Simulation summary

compound	system	functional	remark	atoms-in-molecules (AIM) charge on W in the ground state [e]	atoms-in-molecules (AIM) charge on W with the core vacancy present and its charge counted [e]
adsorbate-free W (110) facet	surface W atom (bonded to 10 W, and to Si of the adsorbate; 0.1 Å above the adsorbate-free surface's top heavy atom) beside the adsorbed product of the step SiH3(NiPr2) → SiH3* + NiPr2*, coverage = 0.88/nm2	r2SCAN on r2SCAN+rVV10 geometries	the product may have lower forms	0.07	-0.56